In5GaAs6 in Cm, no. 8, ε_biax = +1.2% in the (001) plane / GGA-PBE / energy relative to the unstrained structure 2.604 meV per atom / mean in-plane stress σ_∥ (positive = tensile) 1.223 GPa